According to r2SCAN+rVV10, Mg3Te2I2 (space group P-3m1) has a mean atomic volume of 29.6 Å3/atom.
At the r2SCAN meta-GGA level, Ag2CrIO6 (space group R3) shows a mean atomic volume of 13.0 Å3/atom.
At the DFT (PBEsol) level, Tb2Ni6GaAl9 (space group P6/mmm) shows a mean atomic volume of 15.0 Å3/atom.
At the HSE06 hybrid DFT level, triclinic Al<sub>6</sub>TeO<sub>12</sub> (space group #2) shows a mean atomic volume of 9.2 Å3/atom.
According to r2SCAN+rVV10, InAl4P5 (space group I-4) has a mean atomic volume of 21.3 Å3/atom.
At the r2SCAN+rVV10 level, trigonal ordered BaSn<sub>2</sub>Te<sub>2.5</sub>Se<sub>0.5</sub> (space group #164) shows a mean atomic volume of 34.4 Å3/atom.
According to r2SCAN meta-GGA, Cr2MoCN2 (space group No. 186) has a mean atomic volume of 9.4 Å3/atom.
According to r2SCAN meta-GGA, monoclinic ordered Ga<sub>0.5</sub>Al<sub>0.5</sub>BO<sub>3</sub> (space group #15) has a mean atomic volume of 7.8 Å3/atom.